DFT results

When the copper gallium oxide CuGa$_{3}$O$_{5}$ (P2$_{1}$/m, no. 11) is calculated with DFT (r2SCAN), the volume per atom is 11 Å3/atom.
We ran DFT (r2SCAN) on the Pa-Ni-Ag compound PaNiAg$_{4}$ (P2/m, no. 10) and found that its calculated band gap is 0.0 eV.